- rock-salt SnSe (Fm-3m, cubic), (001) surface plane, slab thickness = 14.9 Å: GGA-PBEsol E_surf 0.26 J/m²
- AlCu₂Au (Pmmm, orthorhombic), (110) surface plane, slab thickness = 6.6 Å: revPBE (remark: doubtful: it includes the strain energy of another functional's geometry) E_surf 0.71 J/m²